Calculated properties

According to r2SCAN+rVV10, intermetallic SrMgPdSn2 [F222] has a calculated band-gap energy of 0.00 eV.
According to HSE03, full-Heusler Co2FeGa (+1.6% equibiaxial strain in (001)) has a minimum optical phonon frequency ω_min at the Γ point (imaginary modes negative) of 188.5 cm^-1.
At the PBEsol level, RhCu2Zn3 [P4/mmm] shows a room-temperature resistivity of 7.3 μΩ cm.
According to HSE06, Al2AsB2P3 [P3m1] has a calculated minimum direct band gap of 1.904 eV.
At the WC level, L12 TaRh3 [Pm-3m] (+2.25% shear strain between [110] and [001]) shows an average DOS within approximately ±0.2 eV of the Fermi level of 0.530 states/eV per atom and a mean carrier speed at the Fermi energy of 5.290 10⁵ m/s.
According to PET-OMat-S (machine-learned potential), intermetallic Ti2NbGa [Fm-3m] has a minimum optical phonon frequency ω_min at the Γ point (imaginary modes negative) of 158.5 cm^-1.
According to SevenNet-l3i5 (machine-learned potential), HKRb2Te [P4/mmm] has a formation energy of -0.69 eV per atom.
At the LDA level, MgScAgNi [F-43m] (on the lattice of MgScPdNi) shows a net magnetization of 0.00 μ_B/atom.
At the r2SCAN level, intermetallic Y2Pd4AlGa3 [Amm2] (remark: without LO-TO splitting) shows a maximum zone-center phonon frequency (no LO-TO splitting) of 331 cm^-1.
According to v2-sregTM, Ag2CdPbS2Se2 [Fmm2] ([100]–[010] shear strain: +2.4%) has an average DOS within approximately ±0.2 eV of the Fermi level of 0.110 states/eV per atom.
At the PBEsol level, CsNaTe [P-6m2] shows a mh* (harmonic average over directions) of 0.606 m0, an arithmetic mean of the Voigt and Reuss shear moduli of 7.75 GPa, a Young's modulus (Voigt–Reuss–Hill average) of 19.77 GPa, an elastic stiffness constant C11 of 33.39 GPa and an elastic stiffness constant C12 of 16.27 GPa.
According to PBEsol, radium strontium calcium bromide (Ra2SrCaBr8) [C2/m] (under uniaxial strain of +3% in the [010] direction) (remark: without LO-TO splitting) has a maximum zone-center phonon frequency (no LO-TO splitting) of 161 cm^-1.
At the r2SCAN level, intermetallic SrZn4Pd [P-6m2] shows a ρ_calc of 6.890 g/cm^3, a mean NN distance of 2.728 angstrom, a unit-cell edge length a of 5.460 angstrom, a cell length c of 4.253 angstrom, an average distance from Zn to its 6 nearest neighbors of 2.665 angstrom and an average distance from Pd to its 6 nearest neighbors of 2.641 angstrom.
According to r2SCAN+SOC, ordered AgTe0.25S1.75 [P1] (+2.4% equibiaxial strain in (001)) has a calculated minimum direct band gap of 1.614 eV.
At the PET-MAD-S 1.6 (machine-learned potential) level, AcCs2LaS3Se [Pm] shows a formation energy of -2.18 eV per atom.
When Ga0.75Al0.25As (alloy, F-43m) is measured, the band gap is 1.81 eV (film, 300 K, direct, reflectivity). At the SG4 level, ordered Ga0.75Al0.25As [R3m] (with the lattice vectors of Ga3AlP4) shows a calculated minimum direct band gap of 1.400 eV.